the study of a defect (r2SCAN, against HSE06's band edges) predicts that an interstitial H atom (H(i)) in NiB48As8 (Cm) has a mid-gap defect formation energy in the most favourable chemical-potential limit of 1.90 eV.
the study of a defect (r2SCAN, against HSE06's band edges) predicts that P on S's site in Zn4TeSeS2 (I-4) has a mid-gap defect formation energy in the most favourable chemical-potential limit of 0.32 eV.
the study of a defect (r2SCAN+rVV10, against HSE06's band edges) predicts that a N dopant on an O site (NO) in Lu2O2Se (P6_3/mmc) has a mid-gap defect formation energy in the most favourable chemical-potential limit of 0.24 eV.
the study of a defect (r2SCAN+rVV10, against HSE06's band edges, with one trapped carrier's self-interaction removed) predicts that Cu on Zn's site in Zn3As2Se6 (I-43m) has a mid-gap defect formation energy in the most favourable chemical-potential limit of 0.18 eV.
the study of a defect (r2SCAN, against HSE06's band edges) gives an interstitial F atom (F(i)) in BeSiN2 (Pca2_1) a mid-gap defect formation energy in the most favourable chemical-potential limit of 6.33 eV and a formation energy of interstitial F at mid-gap, referenced to elemental F of 2.04 eV.
the study of a defect (r2SCAN, against HSE06's band edges, with one trapped carrier's self-interaction removed) predicts that P on S's site in Li2HgAl2S5 (C2) has a mid-gap defect formation energy in the most favourable chemical-potential limit of 1.11 eV.
the study of a defect (r2SCAN, against HSE06's band edges) gives an In dopant on a Ge site (InGe) in Ge5As4 (P2_1/m) a mid-gap defect formation energy in the most favourable chemical-potential limit of 0.81 eV.
the study of a defect (r2SCAN, against HSE06's band edges) gives Si on In's site in In4AlAs5 (I-4m2) a mid-gap defect formation energy in the most favourable chemical-potential limit of 0.10 eV.
the study of a defect (r2SCAN, against HSE06's band edges) gives interstitial H in CuCd2AlTe4 (I-42m) a mid-gap defect formation energy in the most favourable chemical-potential limit of 1.87 eV.
the study of a defect (r2SCAN, against HSE06's band edges, with one trapped carrier's self-interaction removed) gives an Al dopant on a Si site (AlSi) in LiGaSi2N4 (I-4) a mid-gap defect formation energy in the most favourable chemical-potential limit of 1.08 eV.
the study of a defect (r2SCAN, against HSE06's band edges, with one trapped carrier's self-interaction removed) gives Be on Al's site in BiAlSiO5 (P21/c) a mid-gap defect formation energy in the most favourable chemical-potential limit of 1.11 eV.
the study of a defect (r2SCAN+rVV10, against HSE06's band edges, with one trapped carrier's self-interaction removed) gives Zr on Y's site in YVO4 (I41/amd) a mid-gap defect formation energy in the most favourable chemical-potential limit of -0.72 eV.
the study of a defect (r2SCAN, against HSE06's band edges) gives Se vacancy in Chevrel-phase MgMo3Se4 (P-1) a mid-gap defect formation energy in the most favourable chemical-potential limit of 2.17 eV.
the study of a defect (r2SCAN, against HSE06's band edges) predicts that an interstitial H atom (H(i)) in beta-AgI (P6_3mc) has a mid-gap defect formation energy in the most favourable chemical-potential limit of 1.99 eV.
the study of a defect (r2SCAN, against HSE06's band edges) gives interstitial H in Ga3BAs4 (Pmn21) a mid-gap defect formation energy in the most favourable chemical-potential limit of 1.48 eV.
the study of a defect (r2SCAN, against HSE06's band edges) predicts that interstitial H in AgCu2TaTe2S2 (P222) has a mid-gap defect formation energy in the most favourable chemical-potential limit of 2.05 eV.